Computed values

- ScAgCd in I4mm, No. 107, start: r²SCAN: G0W0 from r2SCAN G0W0 quasiparticle lifetime of electrons 2 eV above the Fermi level 2.2 fs, G0W0 electron inelastic mean free path at 2 eV 0.4 nm, quasihole lifetime at 2 eV from one-shot GW 6.9 fs, inelastic scattering length of holes at 2 eV in the G0W0 approximation 4.8 nm, G0W0 electron inelastic mean free path at 5 eV 0.4 nm
- Li$_2$O in Fm$\bar{3}$m, No. 225: r²SCAN tensile modulus 176 GPa; vs experiment: Young's modulus = 140 GPa (ceramic)
- GeTe in P6$_3$mc, No. 186: r2SCAN+rVV10 crystallographic density D$_x$ 4.94 g/cm^3, formation energy with respect to competing phases 223 meV/atom, atomisation energy per atom 3.11 eV atom⁻¹; vs experiment: GeTe (R3m): density = 6.14 g/cm³, cohesive energy = 589 kJ/mol (heats of formation)
- AlPS4 in P-42c: HSE06 with spin-orbit coupling CBM spin splitting (HSE06) 0.000 meV, E$_g$ (HSE06+SOC) 3.73 eV, valence-band-edge spin splitting calculated with HSE06 0.000 meV, HSE06 linear spin-splitting constant α$_{VBM}$ 0.01 eV Å, linear spin-splitting coefficient at the conduction band minimum (HSE06) 0.00 eV Å, difference between the minimum direct gap and the fundamental gap (HSE06+SOC) 0.38 eV